DFT results

Formula & Space group & Case & Method & Result \\
\hline
Co$_{13}$Ni$_{3}$ & No. 38 & - & DFT-r2SCAN & volume per atom 10.6 A^3/atom \\
LiPa$_{3}$O$_{8}$ & No. 139 & - & DFT-r2SCAN & volume per atom 12.6 A^3/atom \\
Cd12As7Te2 & C2/m & (110) surface & DFT-r2SCAN & E$_{surf}$ 0.40 J m⁻² \\
WTe$_{2}$SO$_{12}$ & No. 2 & - & DFT-HSE06 & calculated lowest direct bandgap 1.88 eV \\
tetraarsenic pentasulfide(010) & No. 11 & - & r2SCAN+rVV10 & E$_{surf}$ 0.21 J m⁻² \\
ZrTa2C3 & Immm & - & r2SCAN+rVV10 & magnetic moment 0.00 Bohr magnetons per atom \\
Sr$_{3}$Bi$_{2}$Al$_{2}$O$_{3}$ & No. 155 & - & DFT-r2SCAN & magnetic moment 0.00 Bohr magnetons per atom \\
MgBe$_{2}$(PO$_{4}$)$_{2}$ & No. 14 & - & DFT-r2SCAN & formation enthalpy -2.76 eV atom⁻¹ \\